DFT results

Formula & Space group & System & Theory & Result \\
\hline
CdSiN$_2$ & Pna2$_1$ & - & AMSET without the carriers' screening of phonons (r²SCAN's bands fitted to HSE06's, with spin-orbit coupling) & μ$_n$ at 900 K from AMSET 22 cm²/(V s); n-type PF_max at 900 K calculated with AMSET 3.9 μW/(cm K²); AMSET-predicted Seebeck coefficient α at 900 K for 10¹⁹ cm⁻³ electron doping -285 μV/K; peak n-type ZT at 900 K with an assumed lattice thermal conductivity 0.27; AMSET electron mobility along the second-best axis at 900 K 22 cm²/(V s); polar optical phonon scattering rate of electrons in the pure crystal at 900 K 205.4 per ps \\
Mg$_2$Te$_3$O$_8$ & C2/c & - & AMSET without the carriers' screening of phonons (r²SCAN's bands fitted to HSE06's, with spin-orbit coupling) & μ$_n$ at 900 K from AMSET 1 cm²/(V s); n-type PF_max at 900 K calculated with AMSET 2.2 μW/(cm K²); AMSET-predicted Seebeck coefficient α at 900 K for 10¹⁹ cm⁻³ electron doping -564 μV/K; peak n-type ZT at 900 K with an assumed lattice thermal conductivity 0.19; AMSET electron mobility along the second-best axis at 900 K 0.0 cm²/(V s); polar optical phonon scattering rate of electrons in the pure crystal at 900 K 1150.0 per ps \\
AgBi$_2$Se$_3$Cl & P2$_1$/m & - & AMSET without the carriers' screening of phonons (r²SCAN's bands fitted to HSE06's, with spin-orbit coupling) & μ$_n$ at 900 K from AMSET 7 cm²/(V s); n-type PF_max at 900 K calculated with AMSET 7.7 μW/(cm K²); AMSET-predicted Seebeck coefficient α at 900 K for 10¹⁹ cm⁻³ electron doping -400 μV/K; peak n-type ZT at 900 K with an assumed lattice thermal conductivity 0.46; AMSET electron mobility along the second-best axis at 900 K 5 cm²/(V s); polar optical phonon scattering rate of electrons in the pure crystal at 900 K 366.7 per ps \\
silver orthovanadate & C2/c & temperature: 900, carriers: electrons, doping: 19 & AMSET, without screening, in r²SCAN with spin-orbit coupling & μ$_n$ at 900 K from AMSET 2 cm²/(V s); AMSET-predicted Seebeck coefficient α at 900 K for 10¹⁹ cm⁻³ electron doping -529 μV/K; n-type PF_max at 900 K calculated with AMSET 5.3 μW/(cm K²) \\
strontium orthogermanate & P2$_1$/c & - & AMSET without the carriers' screening of phonons (r²SCAN's bands fitted to HSE06's, with spin-orbit coupling) & μ$_n$ at 900 K from AMSET 6 cm²/(V s); n-type PF_max at 900 K calculated with AMSET 1.8 μW/(cm K²); AMSET-predicted Seebeck coefficient α at 900 K for 10¹⁹ cm⁻³ electron doping -313 μV/K; peak n-type ZT at 900 K with an assumed lattice thermal conductivity 0.14; AMSET electron mobility along the second-best axis at 900 K 6 cm²/(V s); polar optical phonon scattering rate of electrons in the pure crystal at 900 K 693.5 per ps \\
Tl$_2$HgSnSe$_4$ & I$\bar{4}$2m & - & AMSET without the carriers' screening of phonons (r²SCAN's bands fitted to HSE06's, with spin-orbit coupling) & μ$_n$ at 900 K from AMSET 10 cm²/(V s); n-type PF_max at 900 K calculated with AMSET 13.7 μW/(cm K²); AMSET-predicted Seebeck coefficient α at 900 K for 10¹⁹ cm⁻³ electron doping -436 μV/K; peak n-type ZT at 900 K with an assumed lattice thermal conductivity 0.75; AMSET electron mobility along the second-best axis at 900 K 9 cm²/(V s); polar optical phonon scattering rate of electrons in the pure crystal at 900 K 337.6 per ps \\
Y$_6$TeO$_{12}$ & R$\bar{3}$ & - & AMSET without the carriers' screening of phonons (r²SCAN's bands fitted to HSE06's, with spin-orbit coupling) & μ$_n$ at 900 K from AMSET 2 cm²/(V s); n-type PF_max at 900 K calculated with AMSET 1.2 μW/(cm K²); AMSET-predicted Seebeck coefficient α at 900 K for 10¹⁹ cm⁻³ electron doping -383 μV/K; peak n-type ZT at 900 K with an assumed lattice thermal conductivity 0.10; AMSET electron mobility along the second-best axis at 900 K 2 cm²/(V s); polar optical phonon scattering rate of electrons in the pure crystal at 900 K 720.3 per ps \\
CsZnAuSe$_2$ & Cmme & temperature: 900, carriers: electrons, doping: 19 & AMSET, without screening, in r²SCAN with spin-orbit coupling & μ$_n$ at 900 K from AMSET 6 cm²/(V s); AMSET-predicted Seebeck coefficient α at 900 K for 10¹⁹ cm⁻³ electron doping -468 μV/K; n-type PF_max at 900 K calculated with AMSET 10.1 μW/(cm K²) \\
Ga$_8$O$_5$(BO$_4$)(BO$_3$)$_3$ & Cm & - & AMSET without the carriers' screening of phonons (r²SCAN's bands fitted to HSE06's, with spin-orbit coupling) & μ$_n$ at 900 K from AMSET 7 cm²/(V s); n-type PF_max at 900 K calculated with AMSET 2.0 μW/(cm K²); AMSET-predicted Seebeck coefficient α at 900 K for 10¹⁹ cm⁻³ electron doping -311 μV/K; peak n-type ZT at 900 K with an assumed lattice thermal conductivity 0.15; AMSET electron mobility along the second-best axis at 900 K 7 cm²/(V s); polar optical phonon scattering rate of electrons in the pure crystal at 900 K 501.5 per ps \\
ilmenite-type ZnTiO3 & R-3 & - & AMSET without the carriers' screening of phonons (r²SCAN's bands fitted to HSE06's, with spin-orbit coupling) & μ$_n$ at 900 K from AMSET 0.0 cm²/(V s); n-type PF_max at 900 K calculated with AMSET 4.2 μW/(cm K²); AMSET-predicted Seebeck coefficient α at 900 K for 10¹⁹ cm⁻³ electron doping -644 μV/K; peak n-type ZT at 900 K with an assumed lattice thermal conductivity 0.35; AMSET electron mobility along the second-best axis at 900 K 1 cm²/(V s); polar optical phonon scattering rate of electrons in the pure crystal at 900 K 742.5 per ps \\
calcium indate & Fd$\bar{3}$m & - & AMSET without the carriers' screening of phonons (r²SCAN's bands fitted to HSE06's, with spin-orbit coupling) & μ$_n$ at 900 K from AMSET 15 cm²/(V s); n-type PF_max at 900 K calculated with AMSET 2.8 μW/(cm K²); AMSET-predicted Seebeck coefficient α at 900 K for 10¹⁹ cm⁻³ electron doping -279 μV/K; peak n-type ZT at 900 K with an assumed lattice thermal conductivity 0.20; AMSET electron mobility along the second-best axis at 900 K 15 cm²/(V s); polar optical phonon scattering rate of electrons in the pure crystal at 900 K 328.7 per ps \\
monoclinic indium germanate & - & - & AMSET without the carriers' screening of phonons (r²SCAN's bands fitted to HSE06's, with spin-orbit coupling) & μ$_n$ at 900 K from AMSET 7 cm²/(V s); n-type PF_max at 900 K calculated with AMSET 1.4 μW/(cm K²); AMSET-predicted Seebeck coefficient α at 900 K for 10¹⁹ cm⁻³ electron doping -282 μV/K; peak n-type ZT at 900 K with an assumed lattice thermal conductivity 0.11; AMSET electron mobility along the second-best axis at 900 K 6 cm²/(V s); polar optical phonon scattering rate of electrons in the pure crystal at 900 K 856.4 per ps \\
Cu$_3$Mg$_2$SbO$_6$ & R$\bar{3}$c & - & AMSET without the carriers' screening of phonons (r²SCAN's bands fitted to HSE06's, with spin-orbit coupling) & μ$_n$ at 900 K from AMSET 12 cm²/(V s); n-type PF_max at 900 K calculated with AMSET 4.7 μW/(cm K²); AMSET-predicted Seebeck coefficient α at 900 K for 10¹⁹ cm⁻³ electron doping -362 μV/K; peak n-type ZT at 900 K with an assumed lattice thermal conductivity 0.33; AMSET electron mobility along the second-best axis at 900 K 10 cm²/(V s); polar optical phonon scattering rate of electrons in the pure crystal at 900 K 214.5 per ps \\
ordered Cd$_{0.2}$Zn$_{0.8}$Se & I$\bar{4}$ & temperature: 900, bands: hse06, carriers: electrons, doping: 19 & AMSET without the carriers' screening of phonons (r²SCAN's bands fitted to HSE06's, with spin-orbit coupling) & μ$_n$ at 900 K from AMSET 92 cm²/(V s); AMSET electron mobility along the second-best axis at 900 K 92 cm²/(V s); ratio of POP to total scattering rate for electrons in the pristine crystal at T = 900 K 95 %; polar optical phonon scattering rate of electrons in the pure crystal at 900 K 116.8 per ps; electron mobility at n = 10¹⁹ cm⁻³ and 900 K (AMSET) 76 cm²/(V s); AMSET n-type conductivity at 900 K for n = 10¹⁹ cm⁻³ 122 S/cm \\
Ca$_2$BiScO$_6$ & P2$_1$/c & - & AMSET without the carriers' screening of phonons (r²SCAN's bands fitted to HSE06's, with spin-orbit coupling) & μ$_n$ at 900 K from AMSET 3 cm²/(V s); n-type PF_max at 900 K calculated with AMSET 3.6 μW/(cm K²); AMSET-predicted Seebeck coefficient α at 900 K for 10¹⁹ cm⁻³ electron doping -439 μV/K; peak n-type ZT at 900 K with an assumed lattice thermal conductivity 0.26; AMSET electron mobility along the second-best axis at 900 K 3 cm²/(V s); polar optical phonon scattering rate of electrons in the pure crystal at 900 K 684.3 per ps \\
Cs$_2$SnSe$_3$ & C2/m & - & AMSET without the carriers' screening of phonons (r²SCAN's bands fitted to HSE06's, with spin-orbit coupling) & μ$_n$ at 900 K from AMSET 1 cm²/(V s); n-type PF_max at 900 K calculated with AMSET 1.2 μW/(cm K²); AMSET-predicted Seebeck coefficient α at 900 K for 10¹⁹ cm⁻³ electron doping -486 μV/K; peak n-type ZT at 900 K with an assumed lattice thermal conductivity 0.10; AMSET electron mobility along the second-best axis at 900 K 1 cm²/(V s); polar optical phonon scattering rate of electrons in the pure crystal at 900 K 1233.4 per ps \\
Mg2Cd3TeS4 & I-4m2 & - & AMSET without the carriers' screening of phonons (r²SCAN's bands fitted to HSE06's, with spin-orbit coupling) & μ$_n$ at 900 K from AMSET 39 cm²/(V s); n-type PF_max at 900 K calculated with AMSET 3.9 μW/(cm K²); AMSET-predicted Seebeck coefficient α at 900 K for 10¹⁹ cm⁻³ electron doping -240 μV/K; peak n-type ZT at 900 K with an assumed lattice thermal conductivity 0.28; AMSET electron mobility along the second-best axis at 900 K 39 cm²/(V s); polar optical phonon scattering rate of electrons in the pure crystal at 900 K 193.5 per ps \\
tetragonal GaBe$_2$AgTe$_4$ & I-42m, #121 & - & AMSET without the carriers' screening of phonons (r²SCAN's bands fitted to HSE06's, with spin-orbit coupling) & μ$_n$ at 900 K from AMSET 55 cm²/(V s); n-type PF_max at 900 K calculated with AMSET 9.6 μW/(cm K²); AMSET-predicted Seebeck coefficient α at 900 K for 10¹⁹ cm⁻³ electron doping -304 μV/K; peak n-type ZT at 900 K with an assumed lattice thermal conductivity 0.63; AMSET electron mobility along the second-best axis at 900 K 49 cm²/(V s); polar optical phonon scattering rate of electrons in the pure crystal at 900 K 75.9 per ps \\
Mg$_2$ZnAs$_2$ & P3m1 & - & AMSET without the carriers' screening of phonons (r²SCAN's bands fitted to HSE06's, with spin-orbit coupling) & μ$_n$ at 900 K from AMSET 43 cm²/(V s); n-type PF_max at 900 K calculated with AMSET 30.0 μW/(cm K²); AMSET-predicted Seebeck coefficient α at 900 K for 10¹⁹ cm⁻³ electron doping -399 μV/K; peak n-type ZT at 900 K with an assumed lattice thermal conductivity 1.31; AMSET electron mobility along the second-best axis at 900 K 44 cm²/(V s); polar optical phonon scattering rate of electrons in the pure crystal at 900 K 151.2 per ps \\
Mg$_5$CdO$_6$ & C2/m & - & AMSET without the carriers' screening of phonons (r²SCAN's bands fitted to HSE06's, with spin-orbit coupling) & μ$_n$ at 900 K from AMSET 11 cm²/(V s); n-type PF_max at 900 K calculated with AMSET 2.0 μW/(cm K²); AMSET-predicted Seebeck coefficient α at 900 K for 10¹⁹ cm⁻³ electron doping -274 μV/K; peak n-type ZT at 900 K with an assumed lattice thermal conductivity 0.15; AMSET electron mobility along the second-best axis at 900 K 11 cm²/(V s); polar optical phonon scattering rate of electrons in the pure crystal at 900 K 422.4 per ps \\
K2SnSe3 & P-1 & - & AMSET without the carriers' screening of phonons (r²SCAN's bands fitted to HSE06's, with spin-orbit coupling) & μ$_n$ at 900 K from AMSET 3 cm²/(V s); n-type PF_max at 900 K calculated with AMSET 1.5 μW/(cm K²); AMSET-predicted Seebeck coefficient α at 900 K for 10¹⁹ cm⁻³ electron doping -395 μV/K; peak n-type ZT at 900 K with an assumed lattice thermal conductivity 0.13; AMSET electron mobility along the second-best axis at 900 K 3 cm²/(V s); polar optical phonon scattering rate of electrons in the pure crystal at 900 K 614.3 per ps \\
chalcopyrite CuAlS2 & I-42d & - & AMSET without the carriers' screening of phonons (r²SCAN's bands fitted to HSE06's, with spin-orbit coupling) & μ$_n$ at 900 K from AMSET 36 cm²/(V s); n-type PF_max at 900 K calculated with AMSET 28.4 μW/(cm K²); AMSET-predicted Seebeck coefficient α at 900 K for 10¹⁹ cm⁻³ electron doping -425 μV/K; peak n-type ZT at 900 K with an assumed lattice thermal conductivity 1.19; AMSET electron mobility along the second-best axis at 900 K 36 cm²/(V s); polar optical phonon scattering rate of electrons in the pure crystal at 900 K 108.7 per ps \\
ordered In$_{1.5}$Ga$_{0.5}$O$_3$ & R3 & temperature: 900, bands: hse06, carriers: electrons, doping: 19 & AMSET without the carriers' screening of phonons (r²SCAN's bands fitted to HSE06's, with spin-orbit coupling) & μ$_n$ at 900 K from AMSET 29 cm²/(V s); AMSET electron mobility along the second-best axis at 900 K 30 cm²/(V s); ratio of POP to total scattering rate for electrons in the pristine crystal at T = 900 K 98 %; polar optical phonon scattering rate of electrons in the pure crystal at 900 K 251.3 per ps; electron mobility at n = 10¹⁹ cm⁻³ and 900 K (AMSET) 25 cm²/(V s); AMSET n-type conductivity at 900 K for n = 10¹⁹ cm⁻³ 40 S/cm \\
ordered Mg$_{0.75}$Zn$_{0.25}$S & P$\bar{4}$3m & - & AMSET without the carriers' screening of phonons (r²SCAN's bands fitted to HSE06's, with spin-orbit coupling) & μ$_n$ at 900 K from AMSET 26 cm²/(V s); n-type PF_max at 900 K calculated with AMSET 3.7 μW/(cm K²); AMSET-predicted Seebeck coefficient α at 900 K for 10¹⁹ cm⁻³ electron doping -267 μV/K; peak n-type ZT at 900 K with an assumed lattice thermal conductivity 0.26; AMSET electron mobility along the second-best axis at 900 K 26 cm²/(V s); polar optical phonon scattering rate of electrons in the pure crystal at 900 K 223.5 per ps \\